amorphous HfO2 with 6.7 OH per nm², reaction O-H* + Hf(MeCp)2Me2 → O-Hf(MeCp)2Me* + CH4 (Hf(MeCp)2Me2 = dimethylbis(methylcyclopentadienyl)hafnium) at a full inhibitor layer of acetylacetone (enol) (bound by Hacac + OH* → C5H7O2* + H2O; 3.3 per nm²), 1.19 nm² cell; HSE06-D3(BJ)//r2SCAN+rVV10 (remark: not checked against measurements; from a constrained structure, not a true saddle; one patch of a glass that a learned potential made); transition-state energy (relative to the separated reactants): 3.00 eV; activation barrier (from the adsorbed state): 3.78 eV; shift of the transition-state energy by the inhibitor (inhibited less uninhibited surface, each at its best site): 3.63 eV
clean ruthenium (0001) surface, reaction CCTBA → C12H9Co2O6* + H* (by C-H scission; CCTBA = dicobalt hexacarbonyl tert-butylacetylene) at a full inhibitor layer of (dimethylamino)trimethylsilane (bound by SiMe3(NMe2) → SiC5H14N* + ½ H2; 1.9 per nm²), less one molecule per cell,, 1.57 nm² cell; rev-vdW-DF2//r2SCAN+rVV10 (remark: not checked against measurements; an unconfirmed saddle); transition-state energy (relative to the separated reactants): -6.51 eV; activation barrier (from the adsorbed state): 0.16 eV; shift of the transition-state energy by the inhibitor (inhibited less uninhibited surface, each at its best site): -0.40 eV